freestanding anatase-phase (I41/amd) TiO2 nanosheet with (101) faces and 6 cation layers, 1 Ge_Ti in a bare 2×1 cell of 39 Å², dopants in the first cation layer by r2SCAN+rVV10 (remark: not checked against measurements) => solution energy (taking up rutile GeO2 and giving off rutile TiO2) 0.471 eV per Ge, change in vacuum-level discontinuity on dopant incorporation (surface near the dopants minus remote surface) 0.11 eV
freestanding rutile-type SnO2 (P42/mnm) nanosheet with (110) faces and a thickness of 6 cation layers, 2×1 cell, bare, 1 Ge_Sn per 43 Å² cell, dopants in the second cation layer by one-shot HSE06 on r2SCAN+rVV10 orbitals and geometries (remark: not checked against measurements) => solution energy (taking up rutile GeO2 and giving off rutile SnO2) 0.574 eV per Ge
isolated slab with 6 metal-atom layers built from bulk P42/nmc Hf0.5Zr0.5O2 in the (101) orientation, indexed on a 3.6 × 3.6 × 5.2 Å cell, Hf and Zr in alternate planes, with 2 H2O taken up on each face, doped with 1 Ge for Hf per 45 Å² cell, dopants in the outermost cation layer at the face with the higher vacuum level before doping by one-shot HSE06 on r2SCAN+rVV10 orbitals and geometries (remark: not checked against measurements) => solution energy E_sol of Ge from rutile-type GeO2, with release of monoclinic HfO2 -0.096 eV per Ge
substrate-free ZrO2 film 6 cation layers thick, cut parallel to the (001) plane of the antipolar Pbca crystal, indexed to 10.1 Å × 5.3 Å × 5.1 Å, uncovered surfaces, 1 Ge for Zr per 53 Å² of cell area, dopants mid-slab by r2SCAN+rVV10 (remark: not checked against measurements) => solution energy E_sol of Ge from rutile-type GeO2, with release of monoclinic ZrO2 1.114 eV per Ge, absolute change in vacuum-level offset upon doping 0.14 eV